- Sc4Ge3 (I-43d), (100) surface: RPBE ΔE_C (RPBE) 1.71 eV